First-principles data

1. bare Cu(110) following bromine adsorption, 5.6 × 10¹⁴ cm⁻² Br added, reaction 1/2 Br2(g) → Br(surface), in-plane supercell area: 0.72 nm2: r2SCAN+rVV10 (remark: this method missed its lab check) mean energy of reaction for building up this coverage from zero -2.41 eV, mean energy of reaction for raising the coverage from 2.8 per nm² to this value -2.44 eV